Calculated properties

| Crystal | Symmetry | Case | Theory | Remark | Result |
|---|---|---|---|---|---|
| Sc5Re2C7 | Cmmm | r2SCAN structure, axes c < a < b | DFT-PBEsol | - | ρλ along the a axis at constant λ 17.6 ×10⁻¹⁶ Ω m²; ρ₀λ product along b (constant mean free path approximation) 139 ×10⁻¹⁶ Ω m²; ρ₀λ product along c (constant mean free path approximation) 24.9 ×10⁻¹⁶ Ω m²; resistivity times electron mean free path (same λ for all states, from the directional mean of the conductivity) 28.8 ×10⁻¹⁶ Ω m² |
| tetragonal SrAg₂Ge₂ | No. 139 | r2SCAN-optimized geometry | DFT-PBEsol | - | ρλ along the a axis at constant λ 18.9 ×10⁻¹⁶ Ω m²; ρ₀λ product along c (constant mean free path approximation) 11.4 ×10⁻¹⁶ Ω m²; resistivity times electron mean free path (same λ for all states, from the directional mean of the conductivity) 15.5 ×10⁻¹⁶ Ω m² |
| β1-NiZn | - | - | LAK | not checked against measurements | ρλ along the a axis at constant λ 14.2 ×10⁻¹⁶ Ω m²; ρ₀λ product along c (constant mean free path approximation) 6.23 ×10⁻¹⁶ Ω m²; directionally averaged resistivity–mean free path product, constant-λ approximation 9.95 ×10⁻¹⁶ Ω m² |
| tetragonal KAu₄In₂ | No. 140 | r2SCAN-optimized geometry | LAK | - | ρλ along the a axis at constant λ 29.0 ×10⁻¹⁶ Ω m²; ρ₀λ product along c (constant mean free path approximation) 10.4 ×10⁻¹⁶ Ω m²; resistivity times electron mean free path (same λ for all states, from the directional mean of the conductivity) 18.2 ×10⁻¹⁶ Ω m² |